{"formula": "alpha-Fe2O3", "sg": "R-3c", "experiment": "smallest direct gap 2.58 eV (corundum, photoelectrochemical spectral response)", "xc": "r²SCAN+U", "calculated smallest direct band-gap energy Eg,dir [eV]": 2.46}